Ag6O6Te (#148) | DFT-HSE06 (remark: doubtful: it relaxed to a cell whose proportions differ from the given one's by over 8%) | calculated direct gap E_g,dir: 1.783 eV | hole effective mass m_h* harmonically averaged over directions: 1.505 m_0
GeO8SiZr2 (#119) | B3LYP (remark: doubtful: it includes the strain energy of another functional's geometry) | alloy formation enthalpy from the I41/amd parent compounds ZrSiO4 and ZrGeO4: 6.481 meV per atom
Ca2Mg3Pd2 (#12), -1% (001) biaxial strain | DFT-PBEsol | density of states within about 0.2 eV of the Fermi energy: 0.493 states/eV per atom | strain-induced change in total energy: 1.045 meV per atom | mean in-plane normal stress in the tension-positive convention: -0.755 GPa
CGe2Si2 (#160), +2.4% (0001) biaxial strain | DFT (LDA) | density of states within about 0.2 eV of the Fermi energy: 0.098 states/eV per atom | strain-induced change in total energy: 11.39 meV per atom | mean in-plane normal stress in the tension-positive convention: 4.762 GPa
Au2BaMgO8V2 (#147) | DFT-PBEsol | formation energy: -2.0 eV per atom
V2WIn (P4/mmm) | HISS | bulk modulus K: 163 GPa
CN2Ta2Zr (#6) | DFT-HSE06 | density of states within about 0.4 eV of the Fermi energy: 0.303 states/eV per atom
Be3Hg2S4Se (#160) | DFT-PBEsol (remark: without LO-TO splitting) | top zone-centre optical mode: 613 cm⁻¹
Sr2CuGa (R3m) | DFT-r2SCAN | a-axis length: 4.376 Å | length of lattice vector c: 24.27 Å | calculated density: 3.819 g/cm^3 | nearest-neighbor distance averaged over all atoms: 2.886 Å
GeHf2Nb2Si (#99) | DFT-r2SCAN | formation energy: -0.3 eV per atom
Cd2GaLiTe4 (#121), under an applied pressure of 6 GPa | DFT-PBEsol (remark: doubtful: two programs disagree under PBEsol) | n_e − n_o: 0.037
hafnon (HfO4Si), -1% uniaxial strain parallel to [110] | DFT-r2SCAN | a-axis length: 6.569 Å | length of lattice vector c: 5.979 Å | calculated density: 6.967 g/cm^3 | nearest-neighbor distance averaged over all atoms: 1.704 Å | shortest bond length from O to its first coordination sphere: 1.622 Å | maximum distance from O to its first-shell neighbors: 1.622 Å [measured: unstrained HfO4Si (hafnon, I41/amd): a = 6.57, c = 5.96 Å; unstrained HfO4Si (hafnon, zircon type, I41/amd): density 7 g/cm³]
SSeSnSr (#123) | PET-OMat-S (machine-learned potential) | mean atomic volume: 28 Å^3/atom
Al2B2InN5 (#44), -3% uniaxial strain parallel to [001] | DFT-HSE06 | calculated direct gap E_g,dir: 3.592 eV | strain-induced change in total energy: 9.064 meV per atom | uniaxial tensile stress (negative in compression): -10.26 GPa
InGa4Sb5 (R3m) | DFT-r2SCAN | mean atomic volume: 30 Å^3/atom
HgS2Zn (#31) | PET-OMAD-S (machine-learned potential) | formation energy: -0.4 eV per atom